Calculated properties

Within GGA-PBEsol, the (100) surface of BaZnAsF (P4/nmm) (8.4 Å film) is found to have an average nearest-neighbor distance of 2.503 angstrom, an extent of the slab's atomic coordinates along the surface normal of 6.577 angstrom and a shortest interatomic distance of 2.410 angstrom.
Within r²SCAN, the (1 0 0) surface of NaZnSb (P4/nmm) (thickness t = 11.0 Å) is found to have an average nearest-neighbor distance of 2.836 angstrom, an extent of the slab's atomic coordinates along the surface normal of 9.222 angstrom and a shortest interatomic distance of 2.602 angstrom.
Within r²SCAN, the (111) surface of Cs2SnI6 (Fm-3m) (6.7 Å film) is found to have an average nearest-neighbor distance of 3.130 angstrom, an extent of the slab's atomic coordinates along the surface normal of 3.344 angstrom and a shortest interatomic distance of 2.890 angstrom.
A 2D sheet of Sr2PbSn3O6 was studied in GGA-PBE, where its average nearest-neighbor distance equals 2.307 angstrom, its out-of-plane distance between the outermost atoms equals 2.279 angstrom, its cell length a equals 5.824 angstrom, its b-axis lattice constant equals 17.45 angstrom, its mean interatomic distance between lead and its 4 nearest neighbouring atoms equals 2.285 angstrom and its mean interatomic distance between strontium and its 4 nearest neighbouring atoms equals 2.353 angstrom.
Within r²SCAN, the (010) surface of BaSe2 (C2/c) (7.2 Å film) is found to have an average nearest-neighbor distance of 2.682 angstrom, an extent of the slab's atomic coordinates along the surface normal of 5.815 angstrom and a shortest interatomic distance of 2.395 angstrom.
Within PBE+D3(BJ), a 2D sheet of beta-GaS (P63/mmc) (4L) is found to have an average nearest-neighbor distance of 2.356 angstrom, an out-of-plane distance between the outermost atoms of 27.94 angstrom and an average interlayer distance d of 7.758 angstrom.
The (1 1 0) surface of cubic SnTe (thickness t = 11.3 Å) was studied in r²SCAN, where its average nearest-neighbor distance equals 3.064 angstrom, its extent of the slab's atomic coordinates along the surface normal equals 8.826 angstrom and its shortest interatomic distance equals 3.020 angstrom.
The (1 0 0) surface of HfTiSi2 (Pmn21) (thickness t = 5.6 Å) was studied in GGA-PBE, where its average nearest-neighbor distance equals 2.495 angstrom, its extent of the slab's atomic coordinates along the surface normal equals 3.963 angstrom and its shortest interatomic distance equals 2.396 angstrom.
Within GGA-PBEsol, the (1 0 0) surface of WMoN (I-4m2) (thickness t = 4.2 Å) is found to have an average nearest-neighbor distance of 2.082 angstrom, an extent of the slab's atomic coordinates along the surface normal of 2.497 angstrom and a shortest interatomic distance of 2.043 angstrom.
Within GGA-PBEsol, the (11-20) surface of Mg4S3Te (P3m1) (thickness t = 10.4 Å) is found to have an average nearest-neighbor distance of 2.443 angstrom, an extent of the slab's atomic coordinates along the surface normal of 9.605 angstrom and a shortest interatomic distance of 2.344 angstrom.
Within GGA-PBE, the (110) surface of CsKSnCl6 (F-43m) (14.9 Å film) is found to have an average nearest-neighbor distance of 2.699 angstrom, an extent of the slab's atomic coordinates along the surface normal of 14.53 angstrom and a shortest interatomic distance of 2.446 angstrom.
Within r²SCAN, the (11-20) surface of Hf2ZrCN (R3m) (thickness t = 6.5 Å) is found to have an average nearest-neighbor distance of 2.115 angstrom, an extent of the slab's atomic coordinates along the surface normal of 4.817 angstrom and a shortest interatomic distance of 2.001 angstrom.
The (0 0 1) surface of high-temperature clinoenstatite (MgSiO3) (thickness t = 9.9 Å) was studied in GGA-PBE, where its average nearest-neighbor distance equals 1.695 angstrom, its extent of the slab's atomic coordinates along the surface normal equals 8.458 angstrom and its shortest interatomic distance equals 1.563 angstrom.
Within GGA-PBEsol, the (110) surface of FePt2Ni (Pmmm) (6.5 Å film) is found to have an average nearest-neighbor distance of 2.579 angstrom, an extent of the slab's atomic coordinates along the surface normal of 4.258 angstrom and a shortest interatomic distance of 2.561 angstrom.
Within GGA-PBEsol, the (11-20) surface of MgZnO2 (P3m1) (9.8 Å film) is found to have an average nearest-neighbor distance of 1.929 angstrom, an extent of the slab's atomic coordinates along the surface normal of 8.236 angstrom and a shortest interatomic distance of 1.869 angstrom.
A (010) thin film of CrAs (≈7 Å thick, As → Sb substitution at the outermost As sites) was studied in GGA-PBE, where its average nearest-neighbor distance equals 2.518 angstrom, its out-of-plane distance between the outermost atoms equals 6.447 angstrom and its distance from a substituent to the closest unsubstituted atom of the slab equals 2.675 angstrom.